DFT results

## gaseous MgCl(NEtMe), name: chloro(ethylmethylamido)magnesium
ωB97M-V//ωB97X-D3(BJ) results
N 2p AO contribution to the ionized MO (vertical ionization): 76 %
H 1s AO contribution to the ionized MO (vertical ionization): 18 %
r.m.s. radius of the orbital that loses an electron on vertical ionisation: 1.5 Å

## gaseous Se(NHMe)(NEtMe), name: (ethylmethylamido)(methylamido)selenium
ωB97M-V//ωB97X-D3(BJ) results
N 2p AO contribution to the ionized MO (vertical ionization): 54 %
Se 4p AO contribution to the ionized MO (vertical ionization): 30 %
H 1s AO contribution to the ionized MO (vertical ionization): 11 %
r.m.s. radius of the orbital that loses an electron on vertical ionisation: 1.9 Å